formula & case & functional & remark & result \\
\hline
non-crystalline In-Ga oxide of metal composition In:Ga = 2:1 & O atom (bonded to 1 In and 2 Ga; 2.90 Å from the defect) at an O vacancy holding one H (charge -1; as H on metal; the missing O was bonded to 1 In and 2 Ga; nearest metals Ga at 1.8 Å, Ga at 2.0 Å, In at 2.4 Å, Ga at 2.8 Å and In at 3.1 Å) & HSE06 on r2SCAN geometries & such values missed their lab check; a learned potential made the glass; it may ionize in a larger cell; metals trap two of the electrons, and in HSE06 such forms are almost never as stable as charge +1 & ¹⁷O quadrupolar coupling constant C_Q 5.31 MHz \\
low-density a-InGaZnO₄ (4.75 g/cm³) with interstitial H & simulation cell of 168 atoms, sample ID 7 & HSE06 + transition-state theory with r2SCAN prefactors & a learned potential made the glass; the activation energy is too high, to judge by measurements & activation energy Ea for diffusion of the defect with charge +1 between 100 and 400 °C 1.30 eV; log10 of the diffusion prefactor in cm²/s (charge +1, 100 to 400 °C) -1.9 \\
β-Si3N4(0001) with 6.0 NH2 and 6.0 NH per nm² & band of the Si-N stretch of NH2 bonded to Hf and Si (4 modes per cell) at the reacting site after the step N-H* + HfCl4 → N-HfCl3* + HCl, 1.5 nm² cell & rev-vdW-DF2 & not checked against measurements; the product may have lower forms & absolute IR intensity A per cell (E-field perpendicular to the surface) 160 km/mol \\
clean (1̄11)-oriented monoclinic ZrO₂ surface & surface O atom (bonded to 2 Zr, and to Ti of the adsorbate; 0.1 Å above the adsorbate-free surface's top heavy atom) beside intact adsorbed TiCl4, coverage 0.75 × 10¹⁴ cm⁻² & r2SCAN on r2SCAN+rVV10 geometries & - & net Bader charge of the oxygen atom in the ground state -1.15 e; q_Bader(O) with the core hole (hole charge included) -0.74 e \\
sapphire (Al₂O₃) & C–Zr defect pair (C(Al)–Zr(Al)), charge -1, spin 1/2, about C1 symmetry, nucleus: O with 3 Al at 1.78 to 1.92 Å and 1 Zr at 2.82 Å, 2.7 Å from the atom with the most spin & DFT-HSE06 & this charge is never the stable one & p-orbital spin population in the atom's PAW sphere 0.006 electrons \\
an extra Ge atom in amorphous sp²-bonded BN & charge 0, mean over cells' lowest sites & DFT-r2SCAN & the glass is a bond-switching model; the guest binds to a flaw of the glass in some cells & Bader partial charge of germanium 0.83 e; spin moment of the whole cell (N↑ − N↓) 0.0 Bohr magnetons \\
elementary step MoCl₄* → MoCl₃* + Cl* on NH-covered Mo(321) with 12.6 preadsorbed NH per nm² & cell cross-section 1.11 nm^2 & harmonic transition-state theory on r2SCAN+rVV10//rev-vdW-DF2 & the same calculation in rev-vdW-DF2 missed its lab check on clean surfaces' barriers; any barrier to entering the layer is left out; may be too fast, as any rise to the separated fragments isn't counted & log₁₀ of the reaction probability per gas-surface collision at 300 °C, without blocking by the layer 0.0 \\
non-crystalline Ga-Zn oxide of metal composition Ga:Zn = 1:5 & Zn atom (bonded to 4 O; 3.97 Å from the defect) at interstitial H (charge +1; as a hydroxyl; nearest metals Zn at 2.4 Å, Ga at 2.5 Å, Zn at 2.6 Å, Zn at 2.6 Å and Zn at 2.8 Å) & DFT-r2SCAN & such values missed their lab check; a learned potential made the glass; includes a lasting rearrangement of the glass & ⁶⁷Zn quadrupole coupling C_Q (eQV_zz/h) 27.5 MHz; asymmetry parameter η of the electric field gradient tensor 0.17 \\
Ta(N(CH3)2) adsorbed on Al-terminated Al3Ta(110) precovered with 17.2 Al per nm² & cell cross-section 1.4 nm^2 & rev-vdW-DF2 & the surface itself rearranges; an adsorbed state may be short-lived & shortest interfacial Ta–Al bond, adsorbate Ta to surface Al 2.71 Å; Ta-N bond length of the adsorbed species 1.98 Å; longest C–N bond in the adsorbed species 1.46 Å \\
OH-terminated α-cristobalite SiO₂(101) with 4.9 single Si-OH groups per nm² & band of the Si-O stretch of OH bonded to Si (mixed with the motion of the slab's own bonds; bend of OH bonded to Si; the higher in wavenumber of 2 such; 3 modes per cell) at the reacting site after the step La-O-H* + HfCl4 → La-O-HfCl3* + HCl (earlier: LaCp3 binds at O-H and loses Cp as CpH, then H2O replaces the grafted group's Cp with OH, releasing CpH (twice)), supercell cross-section 1.6 nm² & r2SCAN+rVV10 & not checked against measurements; the product may have lower forms & absolute IR intensity A per cell (E-field perpendicular to the surface) 100 km/mol \\
clean (110) surface of rutile-phase GeO₂ following HCl adsorption to a coverage of 5.6 molecules/nm² & 1.07 nm^2 surface supercell & r2SCAN+rVV10 & sensitive to the slab's thickness & q_H from Bader charge analysis, averaged over added H with 1 O in the first coordination shell 0.63 e; r(H-O), average bond length for added H atoms bonded to 1 O 0.993 Å \\
Ni(111) with adsorbed Cl₂ and no other surface species or termination layer & coverage 1.20 per nm², reacted: split into 2 × Cl (on Ni), 1 Cl-Cl bond opened & rev-vdW-DF2 & the same calculation in r2SCAN+rVV10 missed its lab check & reactive adsorption energy relative to the gas-phase molecule (negative = exothermic) -4.42 eV \\